| Formula | Space group | System | Theory | Remark | Density of states N(E) averaged over approximately E_F ± 0.4 eV [states/eV per atom] |
|---|---|---|---|---|---|
| Nb3W3C5 | #8 | - | DFT-r2SCAN | - | 0.387 |
| WZrS2Te2 | #187 | substitutional As on the Te site, 1 in 8 | rVV10 | - | 0.532 |
| cubic Laves phase YIr2 | - | neutral missing Ir atom, 24-atom cell | DFT-PBEsol | - | 0.723 |
| antiperovskite Ti3InC | Pm-3m | Ta substituting for Ti, 4.17% Ta | DFT-PBE | - | 0.716 |
| Au4Al5Ga3 | P-43m | neutral Ga-on-Au antisite, 24-atom cell | DFT-PBE | - | 0.299 |
| LaRu3GeSi | #188 | - | DFT-r2SCAN | - | 0.753 |
| CSi5 | #187 | substitutional B on the Si site (site 1 of 5), 10% B | DFT-r2SCAN | - | 0.130 |
| Cu3Al | #123 | - | PBE+D3(BJ) | - | 0.292 |
| NbMoSe2S2 | P3m1 | neutral Se-on-Mo antisite, 24-atom cell | DFT-PBE | - | 0.522 |
| geversite (platinum diantimonide) | - | substitutional Bi on the Sb site, 12.5% Bi | TPSS | - | 0.216 |
| Ti2NbN3 | #47 | - | rSCAN | - | 0.418 |
| TiNbSi4 | F222 | - | vdW-DF-C09 | - | 0.274 |
| TaWCSi | P-1 | under +1.2% of biaxial strain in the (001) plane (on the ordered crystal's own axes) | DFT-r2SCAN | - | 0.382 |
| hcp Al | P63/mmc | - | PW91 | - | 0.411 |
| Ir4ZnAlB4 | #12 | neutral missing Ir atom (site 1 of 2), 30-atom cell | DFT-r2SCAN | doubtful: the average over energy may be far from the value at the Fermi level itself, and can even change the other way | 0.209 |
| Si7C3 | #8 | neutral missing C atom (site 3 of 3), 30-atom cell | PBE+D3 | - | 0.190 |
| BaLaAuSi3 | Amm2 | - | DFT-PBE | - | 0.494 |
| CaGa4 | C2/m | - | PBEsol+D3 | - | 0.236 |
| HfTa3Nb2N6 | #8 | - | DFT-PBE | - | 0.314 |
| SnSi4C2Ge3 | #8 | substitutional Bi on the Ge site (site 3 of 3), 1 in 9 | DFT-r2SCAN | - | 0.087 |
| TiTaSi4 | F222 | Zr substituting for Ti, 1 in 6 | DFT-PBE | - | 0.281 |
| NbPt2Si3 | #26 | substitutional Ge on the Si site (next to 1 Nb, 5 Pt and 2 Si), 1 in 12 | DFT-PBE | - | 0.308 |
| Ta3WN4 | #187 | neutral Ta-on-W antisite defect, 32-atom cell | DFT-r2SCAN | - | 0.206 |
| In3AsSb2 | #156 | - | DFT-PBE | doubtful | 0.054 |